First-principles data

Q: What does PBEsol give for a neutral Se vacancy (next to 2 Cr and 1 Nb) in a sheet of NbCr2Se6 (27-atom cell)?
A: The N(E) within ~0.4 eV of EF is 0.508 states/eV per atom, the spin polarization around the Fermi energy is 22.58 % and the max. atomic spin moment ms is 2.558 Bohr magnetons.

Q: What does r2SCAN give for CsHfTe₂ [R3m, #160]?
A: The N(E) within ~0.4 eV of EF is 0.485 states/eV per atom.